Calculated properties

monoclinic Ga2O3(100) grown on tetragonal GeO2(100), coincidence cell 2; r2SCAN+rVV10; work per unit area to separate the interface into two free surfaces 0.550 J m-2; minimum interfacial distance 2.07 Å; interfacial dipole -0.0553 eV